DFT results

Formula  Space group  Case  Method  Maximum long-time d-shell magnetic moment in the paramagnetic phase [μ_B]  Largest instantaneous d-shell magnetic moment [μ_B]  Quasiparticle mass enhancement 1/Z
Ir1 Ni5  P-62m  (0001)-plane biaxial strain: +0.75%  PBEsol+DMFT  0.288  1.062  1.764
rutile vanadium dioxide  -  [110], [001] shear strain component = +0.75%  PBEsol+DMFT  0.709  1.595  2.050